Computed values

* SrNi2O5 (space group P-1), no spin: r2SCAN+rVV10 theoretical Eg 1.16 eV
* Al2Mn2Si (space group P4/nmm, no. 129): r2SCAN meta-GGA theoretical Eg 0.00 eV
* Tc2RbCsCl6 (space group Fm-3m, no. 225): HSE06 hybrid DFT theoretical Eg 3.20 eV
* IrCaBaH5 (space group P4/nmm, no. 129): HSE06 hybrid DFT theoretical Eg 1.00 eV
* NiAgF3 (space group R-3, no. 148): HSE06 hybrid DFT theoretical Eg 3.60 eV
* YSbO4 (space group P2/c): GGA-PBEsol theoretical Eg 2.49 eV
* ThCa2P2 (space group R-3m, no. 166): r2SCAN+rVV10 theoretical Eg 0.00 eV
* AlLiS2 (space group P2_12_12_1, no. 19): HSE06 hybrid DFT theoretical Eg 4.91 eV
* PbKIF2 (space group I4mm, no. 107): HSE06+D3 theoretical Eg 3.73 eV
* TiBaLi2O4 (space group Ama2, no. 40): DD-r2SCANH with spin-orbit coupling theoretical Eg 7.49 eV
* Sn8NiY4 (space group Pmm2, no. 25): r2SCAN meta-GGA theoretical Eg 0.00 eV
* LiSiON (space group Pmn2_1, no. 31): r2SCAN meta-GGA theoretical Eg 5.31 eV
* LuRhSe3 (space group Pnma): HSE06 hybrid DFT theoretical Eg 0.92 eV
* Cs3NiO5Te (space group P-1, no. 2): r2SCAN meta-GGA theoretical Eg 0.64 eV
* Ti5SiAs2 (space group Fmmm, no. 69): r2SCAN meta-GGA theoretical Eg 0.00 eV
* Sr2AsI (space group R-3m): HSE06 hybrid DFT theoretical Eg 2.10 eV